crystal  space group  measured  method  remark  formation energy [eV/atom]
MnFe2ZnN  P4/mmm, #123  -  r2SCAN  -  -0.2
Y3S2  R-3m  -  PBEsol  -  -1.7
Sn4ZnSe5  I4, #79  -  PBEsol  -  -0.4
Sc6In2O  Fm-3m, #225  -  r2SCAN  -  -1.0
Sc3CdGa2  P4/mmm, #123  -  GAM  -  -0.5
CaHfO3  Cmcm, #63  CaHfO3 (Pnma): formation enthalpy = -433 kcal/mol (298 K)  LDA  doubtful: it includes the strain energy of another functional's geometry  -3.7
CoAu  P4/nmm, #129  -  AM05  doubtful: it includes the strain energy of another functional's geometry  0.2
MgZn2Be3As3H3  R3, #146  -  LDA  doubtful: it includes the strain energy of another functional's geometry  0.0
In2GeSTe2  P3m1  -  r²SCAN+rVV10  doubtful: it includes the strain energy of another functional's geometry  -0.3
SbTe2  C2/m, #12  -  PET-OMat-S (machine-learned potential)  -  -0.1
Sn4Te5S  C2/m  -  rVV10  -  -0.2
Ga5In3Sb8  P3m1, #156  -  PBEsol  -  -0.1